Computed values

| formula | space group | case | functional | remark | result |
|---|---|---|---|---|---|
| amorphous In-Ga-Zn oxide (In:Ga:Zn = 2:2:1) | - | O atom (bonded to 1 In, 1 Ga and 2 Zn; 3.38 Å from the defect) at interstitial H (charge +1; as a hydroxyl; nearest metals Ga at 2.4 Å, Zn at 2.5 Å, Ga at 2.5 Å, Ga at 2.8 Å and In at 2.9 Å) | r²SCAN | not checked against measurements; a learned potential made the glass; includes a lasting rearrangement of the glass; without the cell's charged background, about 0.2 eV higher per unit of positive charge; with the core hole its sign may differ | initial-state O 1s binding-energy shift (relative to its element's mean in the defect-free film) 0.04 eV; initial-state O 1s binding-energy shift (relative to the same atom without the defect) -0.47 eV |
| a-InGaZnO (In:Ga:Zn = 1:3:2) | - | In atom (bonded to 4 O; 3.08 Å from the defect) at interstitial H (charge +1; as a hydroxyl; nearest metals Zn at 2.4 Å, Ga at 2.4 Å, In at 2.7 Å, Zn at 3.1 Å and In at 3.1 Å) | r²SCAN | such values missed their lab check, which had only other elements; a learned potential made the glass | quadrupole coupling C_Q of ¹¹⁵In -210 MHz; field-gradient asymmetry η 0.62 |
| one Y atom on free-standing pristine monolayer 1T-HfSe2 | - | where it lands, in a periodic sheet of 48 atoms | r2SCAN+rVV10 | the spin state depends on the k-mesh | highest filled level relative to the vacuum (on the atom's side) -4.09 eV; lowest empty level relative to the vacuum (on the atom's side) -3.89 eV |
| CH3CHCH2/Mo(110) | - | - | optB88-vdW//rev-vdW-DF2 | the same calculation in rev-vdW-DF2 missed its lab check | adsorption energy (negative if bound) -1.62 eV; formation energy (against CH4(g) and H2(g)) 1.18 eV |
| β-Ga2O3 | - | N dopant on an O site next to a missing O atom, in the most stable geometry along its diffusion pathway | DD-r2SCAN | a rival form or path lies close; not checked against measurements | relaxation volume (charge -1, Fermi level at the valence band top) 0.9 Å³; relaxation volume (charge -1, Fermi level at the conduction band bottom) -6.3 Å³ |
| scandium-doped wurtzite ZnO (4.17% of the cation sites) with 2.08% compensating cation vacancies | - | fully relaxed, single Zn45Sc2O48 SQS | GGA-PBEsol | not checked against measurements | longitudinal sound speed along c at open circuit 5.81 km/s |
| NH2/NH-terminated a-Si3N4 (4.3 NH2 nm⁻², 4.3 NH nm⁻²) | - | etch step (*N)2(*NH)SiF + HF(g) + H2O(g) → (*N)(*NH)SiF2 + *NH + H2O(g) (HF breaking the Si-N back bond (to *N), with H2O as the proton's relay), attack on the 1.78 Å bond of the Si with pre-reaction bonds to F (1.61 Å) and N (1.70, 1.78, 1.82 Å), in a cell of 1.16 nm² | RPBE//r2SCAN+rVV10 | r2SCAN+rVV10 missed its lab check on barriers; a lower path may exist; its edge-sharing tetrahedra may be unusually reactive; one patch of a glass that a learned potential made; one site of one small amorphous model; the surface is metastable, as it has a lower form | activation barrier (from the adsorbed state) 1.82 eV; transition-state energy (relative to the separated reactants) 1.14 eV; reverse barrier (from the adsorbed products) 1.95 eV |
| free-standing (011) slab of polar orthorhombic (Pca21) ZrO2 with 8 cation layers | - | polar axis: c, adsorbed HF: 1 per face, cell area: 38 Å² | r2SCAN+rVV10 | not checked against measurements; it may have no barrier to the lower form; sensitive to the arrangement of H; only metastable; the k-mesh can miss a band edge | ionisation energy (polarization's positive face) 6.55 eV; ionisation energy (polarization's negative face) 8.34 eV; electron affinity (polarization's positive face) 3.16 eV; electron affinity (polarization's negative face) 4.96 eV; calculated band gap (counting any surface states) 3.39 eV |
| the gas-phase dissociative ionization e⁻ + CoCp(CO)(PH3) → CoCp(CO) + PH3⁺ + 2 e⁻ | - | - | r2SCAN-D4//ωB97X-D3(BJ) | not checked against measurements; the double hybrid and the other functionals disagree | thermochemical threshold energy at 0 K 10.97 eV |
| Me-amd adsorbed on Rh(111) | - | Me-amd: N,N'-dimethylacetamidinate | RPBE//rev-vdW-DF2 | the same calculation in rev-vdW-DF2 missed its lab check | formation energy (against CH4(g), NH3(g) and H2(g)) 5.14 eV |
| S_Al in NiAl(110) (Al/Ni-terminated, site depth 4.2 Å) | - | - | r2SCAN+rVV10 on rescaled rev-vdW-DF2 geometries | the same calculation in rev-vdW-DF2 missed its lab check on pure metals | substitution energy (S taken from gaseous H2S minus H2, Al returned to solid Al) 2.81 eV |
| bare Ru(0001) | - | reaction Ru(EtCp)2 → C14H17Ru* + H* (by C-H scission; Ru(EtCp)2 = bis(ethylcyclopentadienyl)ruthenium) at a full inhibitor layer of butanethiol (bound by BuSH → C4H9S* + ½ H2; 5.7 per nm²), less one molecule per cell,, 1.57 nm² cell | r2SCAN+rVV10 | not checked against measurements | reaction energy (from the separated reactants to the adsorbed products) -0.14 eV |
| rocksalt MgO with 2 Mg replaced by Be in a supercell of 16 formula units | - | lowest arrangement found, stress-free, space group Cc, pseudocubic axes a ≤ b ≤ c | GGA-PBEsol | the same calculation in PBEsol on the r2SCAN+rVV10 structure missed its lab check | optical permittivity along a 3.21; optical permittivity along b 3.21; optical permittivity along c 3.18 |
| the gas-phase dissociative electron attachment e⁻ + ZnMe(CH2SiMe3) → ZnMe⁻ + CH2SiMe3 | - | - | PBE0-D3(BJ)//ωB97X-D3(BJ) | not checked against measurements | thermochemical threshold energy at 0 K 2.33 eV |
| Sc4Ir7Ge6 | Im-3m | crystal structure from r2SCAN | LAK | - | ballistic conductance per area (across the (001) plane) 0.283 ×10¹⁵ S/m²; ballistic conductance per area (across the (110) plane) 0.304 ×10¹⁵ S/m²; ballistic conductance per area (across the (111) plane) 0.310 ×10¹⁵ S/m² |
| gas-phase dissociative ionization e⁻ + MoO2(NMe2)2 → MoO(NMe2)2⁺ + O + 2 e⁻ | - | - | ωB97M-V//ωB97X-D3(BJ) | not checked against measurements | thermochemical threshold energy at 0 K 12.82 eV |
| the gas-phase dissociation ZrO2 → ZrO + O | - | - | B2GP-PLYP-D3(BJ)//ωB97X-D3(BJ) | not checked against measurements; a ground state's spin is unsure | bond dissociation energy at 0 K 6.52 eV |
| rock salt TaC | Fm-3m | interstitial B diffusion, path: the lowest for long-range travel | GGA-PBEsol | a rival form or path lies close; it may have changed its form; not checked against measurements | migration barrier at -2% biaxial strain in the (001) plane in the most favourable orientation 1.570 eV |
| cubic BAs | - | Fe dopant on a B site, neutral charge state with 1 unpaired electron | HSE | rough, as its spin state depends on the k-points | on-site force constant of Fe (softest direction) 16.9 eV/Å²; on-site force constant of Fe (intermediate direction) 16.9 eV/Å²; on-site force constant of Fe (stiffest direction) 21.5 eV/Å² |
| amorphous-phase In2O3 | - | In atom (bonded to 5 O; 3.02 Å from the defect) at an O vacancy holding two H (charge 0; as two H on metals; the missing O was bonded to 4 In; nearest metals In at 2.0 Å, In at 2.1 Å, In at 2.9 Å, In at 3.2 Å and In at 3.6 Å) | r²SCAN | such values missed their lab check, which had only other elements; a learned potential made the glass; the structure isn't a minimum in HSE06; the sign means little, as η is near 1 | quadrupole coupling C_Q of ¹¹⁵In 298 MHz; field-gradient asymmetry η 0.99 |
| 4H-SiC | P63mc | O on C's site next to O on C's site, 4H polytype, charge -1, spin 1/2, on the hexagonal site of C and the hexagonal site of C, about C1 symmetry, nucleus: C with 4 Si at 1.87 to 1.94 Å, 1.94 Å from the atom with the most spin | HSE | - | principal ¹³C hyperfine value (smallest in size) 31.5 MHz; principal ¹³C hyperfine value (middle in size) 31.9 MHz; principal ¹³C hyperfine value (largest in size) 47.1 MHz; core-polarization part of the isotropic ¹³C hyperfine coupling -4.80 MHz |
| manganese–lutetium neutral-atom pair in isolation | - | ΔE = E_pair − ΣE_atom, lowest electronic state identified | scalar-relativistic MP2 | not checked against measurements | interaction energy (0.3 Å apart) 9795.9 eV; interaction energy (0.35 Å apart) 6506.5 eV; interaction energy (0.4 Å apart) 4401.1 eV; interaction energy (0.8 Å apart) 353.1 eV; interaction energy (0.9 Å apart) 198.9 eV; interaction energy (1 Å apart) 114.3 eV |
| SiH3CH2CHCH2/CoSi(100) with mixed Co/Si termination | - | - | detailed balance with unit sticking on r2SCAN+rVV10//rev-vdW-DF2 | the same calculation in rev-vdW-DF2 missed its lab check on binding energies; some starts fell apart, so it may be short-lived; the slab's lower magnetic state isn't used | log10 of the desorption rate constant in s⁻¹ (200 °C) -7.7; log10 of the desorption rate constant in s⁻¹ (300 °C) -3.1; log10 of the desorption rate constant in s⁻¹ (400 °C) 0.1 |
| Nb2CS MAX phase | - | crystal structure from r2SCAN | PBEsol + Boltzmann transport with a constant mean free path | not checked against measurements | transverse orbital magnetoresistance Δρ/ρ (averaged over three axes, with field times mean free path at 100 T nm) 2.0 %; transverse orbital magnetoresistance Δρ/ρ (averaged over three axes, with field times mean free path at 1000 T nm) 52 %; longitudinal orbital magnetoresistance Δρ/ρ (averaged over three axes, with field times mean free path at 100 T nm) 0.64 %; longitudinal orbital magnetoresistance Δρ/ρ (averaged over three axes, with field times mean free path at 1000 T nm) 12 % |